{"compound": "Ar + Ru system (two neutral atoms in free space)", "system": "lowest electronic state found, head-on collision, by centre-of-mass energy", "method": "scalar-relativistic CCSD(T)", "remark": "not checked against measurements; less sure, as one determinant describes the pair poorly", "closest-approach distance at 1 eV [Å]": 2.248}
{"compound": "Rh + Ba system (two neutral atoms in free space)", "system": "lowest electronic state found, head-on collision, by centre-of-mass energy", "method": "scalar-relativistic Hartree-Fock", "remark": "not checked against measurements", "closest-approach distance at 3 eV [Å]": 1.934, "closest-approach distance at 10 eV [Å]": 1.695, "closest-approach distance at 30 eV [Å]": 1.473, "closest-approach distance at 100 eV [Å]": 1.217, "closest-approach distance at 300 eV [Å]": 0.983, "closest-approach distance at 1000 eV [Å]": 0.723}
{"compound": "Be + Al system (two neutral atoms in free space)", "system": "lowest electronic state found, head-on collision, by centre-of-mass energy", "method": "scalar-relativistic LDA", "remark": "not checked against measurements", "closest-approach distance at 1 eV [Å]": 1.705, "closest-approach distance at 3 eV [Å]": 1.522, "closest-approach distance at 10 eV [Å]": 1.234, "closest-approach distance at 30 eV [Å]": 0.897, "closest-approach distance at 100 eV [Å]": 0.612, "closest-approach distance at 300 eV [Å]": 0.4137}
{"compound": "Cu + Xe system (two neutral atoms in free space)", "system": "lowest electronic state found, head-on collision, by centre-of-mass energy", "method": "scalar-relativistic PBE0", "remark": "not checked against measurements", "closest-approach distance at 1 eV [Å]": 2.151, "closest-approach distance at 3 eV [Å]": 1.914, "closest-approach distance at 10 eV [Å]": 1.643, "closest-approach distance at 30 eV [Å]": 1.385, "closest-approach distance at 100 eV [Å]": 1.107, "closest-approach distance at 300 eV [Å]": 0.878}
{"compound": "Ca + Mo system (two neutral atoms in free space)", "system": "lowest electronic state found, head-on collision, by centre-of-mass energy", "method": "scalar-relativistic Hartree-Fock", "remark": "not checked against measurements", "closest-approach distance at 1000 eV [Å]": 0.572, "closest-approach distance at 3000 eV [Å]": 0.3911}
{"compound": "Co + Bi system (two neutral atoms in free space)", "system": "lowest electronic state found, head-on collision, by centre-of-mass energy", "method": "scalar-relativistic CCSD(T)", "remark": "not checked against measurements; lacks spin-orbit coupling, which matters here; less sure, as one determinant describes the pair poorly", "closest-approach distance at 1 eV [Å]": 1.984, "closest-approach distance at 3 eV [Å]": 1.865, "closest-approach distance at 10 eV [Å]": 1.656, "closest-approach distance at 100 eV [Å]": 1.152}
{"compound": "Li + Fe system (two neutral atoms in free space)", "system": "lowest electronic state found, head-on collision, by centre-of-mass energy", "method": "scalar-relativistic ωB97M-V", "remark": "not checked against measurements", "closest-approach distance at 1 eV [Å]": 1.588, "closest-approach distance at 3 eV [Å]": 1.363, "closest-approach distance at 10 eV [Å]": 1.074, "closest-approach distance at 30 eV [Å]": 0.841, "closest-approach distance at 100 eV [Å]": 0.610, "closest-approach distance at 300 eV [Å]": 0.4165}
{"compound": "Ca + Fe system (two neutral atoms in free space)", "system": "lowest electronic state found, head-on collision, by centre-of-mass energy", "method": "scalar-relativistic PBE0", "remark": "not checked against measurements", "closest-approach distance at 1000 eV [Å]": 0.4984, "closest-approach distance at 3000 eV [Å]": 0.3329}